{"formula": "GaAuHf₄N₂", "sg": "No. 187", "case": "Fe substitutional on Ga, on 1 of 4 sublattice sites", "xc": "r²SCAN+rVV10", "D(E) averaged from about 0.4 eV below to about 0.4 eV above E_F [states/eV per atom]": 0.375, "spin polarization near the Fermi level [%]": 1.90, "total spin moment per cell [μ_B]": 2.903, "maximum local spin moment [μ_B]": 3.032}
{"formula": "Nb₂TaZr₃N₆", "sg": "No. 156", "case": "Sb substitutional on Nb (site 2 of 2), on 1 of 8 sublattice sites", "xc": "DFT (r2SCAN)", "D(E) averaged from about 0.4 eV below to about 0.4 eV above E_F [states/eV per atom]": 0.326}
{"formula": "SnWS₄", "case": "Al substitutional on Sn in a sheet, on 1 of 6 sublattice sites", "xc": "DFT (r2SCAN)", "remark": "doubtful: the cells may differ in a second way, such as a distortion that only some of them made, so their differences needn't come from the stated change", "D(E) averaged from about 0.4 eV below to about 0.4 eV above E_F [states/eV per atom]": 0.344}
{"formula": "PdSrSb", "sg": "No. 109", "case": "neutral Sr-site vacancy, 30-atom simulation cell", "xc": "HSE03", "D(E) averaged from about 0.4 eV below to about 0.4 eV above E_F [states/eV per atom]": 0.447}
{"formula": "Ca2CuO3", "sg": "Immm", "case": "S substituting for O (next to 2 Cu), 1 in 15", "xc": "hybrid DFT (HSE06)", "D(E) averaged from about 0.4 eV below to about 0.4 eV above E_F [states/eV per atom]": 0.103}
{"formula": "In₂Pd₂Sc", "sg": "No. 164", "case": "neutral In-site vacancy, 30-atom simulation cell", "xc": "mBEEF", "D(E) averaged from about 0.4 eV below to about 0.4 eV above E_F [states/eV per atom]": 0.411}
{"formula": "CoYSb₂", "sg": "No. 129", "case": "neutral H interstitial, 32-atom simulation cell", "xc": "BEEF-vdW", "D(E) averaged from about 0.4 eV below to about 0.4 eV above E_F [states/eV per atom]": 0.534, "spin polarization near the Fermi level [%]": -2.48, "total spin moment per cell [μ_B]": 6.409, "maximum local spin moment [μ_B]": 0.866}
{"formula": "InCu₄Pd", "sg": "No. 216", "case": "Ga substitutional on In, on 1 of 4 sublattice sites", "xc": "DFT-PBEsol", "D(E) averaged from about 0.4 eV below to about 0.4 eV above E_F [states/eV per atom]": 0.375}
{"formula": "SnFe₂ScO₆", "sg": "No. 146", "xc": "TASK", "D(E) averaged from about 0.4 eV below to about 0.4 eV above E_F [states/eV per atom]": 0.458, "spin polarization near the Fermi level [%]": -30.80, "maximum local spin moment [μ_B]": 3.984}
{"formula": "Rh₂Te", "sg": "No. 157", "case": "neutral Te-site vacancy (site 2 of 2), 27-atom simulation cell", "xc": "hybrid DFT (HSE06)", "D(E) averaged from about 0.4 eV below to about 0.4 eV above E_F [states/eV per atom]": 0.545}
{"formula": "MnCrMg₆O₈", "sg": "No. 123", "xc": "DFT-PBEsol", "D(E) averaged from about 0.4 eV below to about 0.4 eV above E_F [states/eV per atom]": 0.154, "spin polarization near the Fermi level [%]": -25.48, "maximum local spin moment [μ_B]": 4.024}
{"formula": "MoHf₂Ti₂C₅", "sg": "No. 166", "case": "Sc substitutional on Hf, on 1 of 8 sublattice sites", "xc": "DFT (r2SCAN)", "D(E) averaged from about 0.4 eV below to about 0.4 eV above E_F [states/eV per atom]": 0.212}